NpRu2Ge2 (I4/mmm) by DFT-LDA → net magnetic moment 0.7 μB per atom
Ag3Mn3VS8 (R-3m), +1.5% biaxial strain in the (0001) plane, other dimensions held by HSE06 hybrid DFT → net magnetic moment 0.9 μB per atom